DFT-PBE predicts that AlGa2As2Sb in P1, No. 1 has a mixing enthalpy with respect to Imm2 Ga3As2Sb and Imm2 Al3As2Sb of 4.559 meV atom⁻¹.
Experiment gives GaSb (F-43m) a bulk modulus of 56.3 GPa (zincblende). PET-OMat-S (machine-learned potential) predicts that cubic gallium(III) antimonide has an incompressibility of 46 GPa.
revPBE predicts that the (10-10) facet of hexagonal diamond (carbon) (13.1 Å film, hydrogen-capped) has an IP of 2.81 eV.
DFT-PBEsol predicts that ordered AuBr0.25Cl0.75 in Imm2, No. 44 has a mass density of 7.945 g/cc, an average nearest-neighbor distance ⟨d_NN⟩ of 2.306 Å, a lattice parameter a of 6.858 Å, a b lattice parameter of 6.939 Å, a unit cell dimension c of 8.557 Å and an average nearest-neighbor distance around Cl (CN = 2) of 2.291 Å.
MACE-MPA-0 (machine-learned potential) predicts that the point defect Hg_Al in ordered Ga0.75Al0.25As in P3m1, No. 156 (1 in 4) has a substitutional energy of 1.65 eV.
RPBE gives KMgAs in P4/nmm, No. 129 a computed E_g (direct) of 1.357 eV.
vdW-DF-C09 predicts that a (10-11)-oriented AuCu4 surface in R-3m, No. 166 (9.2 Å film) has an electronic density of states near the Fermi level (within about 0.2 eV) of 0.285 states/eV per atom.
revPBE predicts that 3C-carborundum has an alloy formation energy referenced to the Fd-3m phases of carbon and silicon of -238.0 meV atom⁻¹.
DFT-PBE gives a (0 1 0)-oriented monoclinic zirconium oxide surface in P21/c, No. 14 (5.2 Å film) an IP of 3.51 eV.
PET-OMat-S (machine-learned potential) predicts that the point defect Se_Sb (next to 1 Al and 3 In) in In2AlAsSb2 in P3m1, No. 156 (1 in 8) has a substitutional energy of -0.78 eV.
PET-OMat-S (machine-learned potential) predicts that the point defect Zr_Ti (6-fold site) in Ti3C2Ge MAX phase (1 in 24) has a substitutional energy of 0.43 eV.
MACE-MPA-0 (machine-learned potential) gives a (10-10)-oriented anti-CdI2-type dititanium monoxide surface in P-3m1, No. 164 (7.7 Å film) a surface energy γ of 2.07 J/m2.